formula, case, method, remark, "W 4f7/2 core-level binding energy (CLBE, Fermi-level reference, aligned to one measured peak) [eV]", W 4f7/2 chemical shift referenced to the substrate's own W 4f7/2 line [eV]
W(110) (clean surface), "surface W atom (bonded to 10 W, and to N of the adsorbate; 0.2 Å above the adsorbate-free surface's top heavy atom; one of 3 alike) beside intact adsorbed Zr(NMe2)4, coverage = 0.88/nm2", RPBE ΔSCF on r²SCAN+rVV10 geometries, "its lab check passed, but had no case like this; at best metastable, as a reacted form is lower", 31.27, -0.12